Simulation summary

monoclinic CuZn₂TeO₆ (P2₁/c, #14) by r2SCAN+U -> largest sphere-integrated spin magnetic moment 0.70 Bohr magnetons, energy of the most stable non-altermagnetic spin configuration with respect to the most stable altermagnetic one -3.0 meV per magnetic atom
orthorhombic YFe₆Zn₆ (Immm, #71) by DFT-r2SCAN -> density of states at the Fermi level 0.63 per eV per atom
HfRh4Si2 (Pnma) by DFT-r2SCAN -> volume per atom 14 Å^3/atom
hexagonal Ti₄AuSnN₂ (P6̄m2, #187), Mössbauer signal from 119Sn nuclei by DFT-r2SCAN -> δIS (Sn, rel. to CaSnO₃ or SnO₂) 1.96 mm/s, ΔEQ(Sn) 2.28 mm/s, electric field gradient Vzz at Sn -27.5 ×10²¹ V/m², tin electric field gradient (EFG) asymmetry parameter 0.00
orthorhombic Ca₂MgPd₂ (Immm, #71) by DFT-r2SCAN -> Pd 4d PDOS per atom integrated over occupied states 9.7, centre of gravity of the occupied Pd 4d states with respect to the Fermi energy -3.04 eV
tetragonal SrY₃Zn₄ (P4/mmm, #123) by DFT-r2SCAN -> average volume of strontium atoms by Bader partitioning 19.4 Å3, average volume of yttrium atoms by Bader partitioning 18.4 Å3, average volume of zinc atoms by Bader partitioning 29.3 Å3
tetragonal RaAtF (P4/nmm, #129) by r2SCAN+rVV10 shifted to the HSE06 gap -> long-wavelength refractive index 2.01, clamped-ion dielectric permittivity ε(∞) 4.02, real part of the complex refractive index at 589 nm 2.07, optical anisotropy Δn in the long-wavelength limit 0.010, Δn at 589 nm 0.011, V-number 23
monoclinic AgAu₃Ga (P2₁/m, #11) by DFT-r2SCAN -> electronic density of states N(EF) with SO coupling 0.32 per eV per atom
orthorhombic ThRe₄Si₂ (Pnnm, #58) by DFT-r2SCAN -> elastic stiffness C44 149 GPa, elastic stiffness C55 141 GPa, elastic stiffness C66 149 GPa
tetragonal SrSnN (P4/nmm, #129) by DFT-r2SCAN -> bulk resistivity times mean free path along the axis where the product is largest 175 ×10⁻¹⁶ Ω m²
monoclinic Y₂Cu₃Al₉ (C2/c, #15) by DFT-r2SCAN -> average volume of yttrium atoms by Bader partitioning 16.3 Å3, average volume of copper atoms by Bader partitioning 21.1 Å3, average volume of aluminum atoms by Bader partitioning 15.3 Å3
triclinic MgAl₂Te₃Se (P1, #1) by GW (G₀W₀@r2SCAN) -> theoretical smallest direct band-gap energy Eg,dir 3.58 eV, QP renormalization factor Z_VBM 0.78, renormalisation factor Z at the conduction-band minimum 0.81, theoretical fundamental gap including spin–orbit effects 3.36 eV, theoretical direct band gap with SOC 3.36 eV
tetragonal TbOs₂Si₂ (I4/mmm, #139) by DFT-r2SCAN -> real part of the relative permittivity at 633 nm 0.37, absorptive part ε2 of the complex permittivity for 633 nm light 8.4
tetragonal VMo₅Ge₂ (P4̄m2, #115) by DFT-r2SCAN (remark: metallic, and in good metals electrons carry most of the heat) -> electron thermal conductivity ke at 300 K (WF law) 34 W/(m K), Pugh's ductility index (B/G) 1.89, longitudinal sound velocity vL 6.62 km s⁻¹, transverse wave speed cT 3.69 km s⁻¹, Debye-averaged speed of sound 4.10 km s⁻¹, Debye temperature TD 499 K, κph,min 1.3 W/(m K)
Cu6TeSe2 (C2/c) by DFT-HSE06 -> theoretical smallest direct band-gap energy Eg,dir 0.89 eV, theoretical fundamental gap including spin–orbit effects 0.51 eV, theoretical direct band gap with SOC 0.87 eV
tetragonal La₂Ir₄InSi₃ (P4̄m2, #115) by DFT-r2SCAN -> 450 nm reflectance 43 %, 550 nm reflectance 50 %, 633 nm reflectance 49 %, 650 nm reflectance 50 %
orthorhombic NaAc₂InS₅ (Cmc2₁, #36) by DFT-r2SCAN -> average volume of sodium atoms by Bader partitioning 8.7 Å3, average volume of indium atoms by Bader partitioning 17.4 Å3, average volume of actinium atoms by Bader partitioning 24.3 Å3, average volume of sulfur atoms by Bader partitioning 29.7 Å3
CuRhF6 (P-31c) by DFT-r2SCAN -> magnetization M 0.2 Bohr magnetons per atom
tetragonal LaCo₂Ga₂ (I4/mmm, #139) by DFT-r2SCAN -> bulk resistivity times mean free path along the axis where the product is largest 25.3 ×10⁻¹⁶ Ω m²
tetragonal Pt₈Te (I4/mmm, #139) by DFT-r2SCAN -> volume per atom 16 Å^3/atom
ScRhSb (Pnma) by DFT-r2SCAN -> bulk resistivity times mean free path along the axis where the product is largest 38.7 ×10⁻¹⁶ Ω m²
tetragonal LaMg₂Sn₂ (I4/mmm, #139) by DFT-r2SCAN -> unscreened free-electron (Drude) plasma energy 4.31 eV, smallest principal value of unscreened ħω_p 3.42 eV, energy of the lowest plasmon mode 12.42 eV, plasmonic figure of merit −ε′/ε″ at 633 nm 0.01, opaque-surface solar absorptance α_sol 45 %, visible transmittance T_vis at a film thickness of 10 nm 27 %
triclinic C₂₁H₁₅NO₃ (P1̄, #2) by r2SCAN+rVV10 -> average volume of carbon atoms by Bader partitioning 10.1 Å3, average volume of hydrogen atoms by Bader partitioning 6.3 Å3, average volume of oxygen atoms by Bader partitioning 15.4 Å3, average volume of nitrogen atoms by Bader partitioning 15.7 Å3
tetragonal Pd₅CuAl₄ (P4/mmm, #123) by DFT-r2SCAN -> free-carrier plasma frequency 6.87 eV, √⟨v_F²⟩ 8.93 ×10⁵ m/s, λ × ρ0 9.76 ×10⁻¹⁶ Ω m², lowest free-carrier plasma energy 5.93 eV, maximum plasma frequency 7.30 eV, resistivity–mean free path product along the best axis 8.68 ×10⁻¹⁶ Ω m²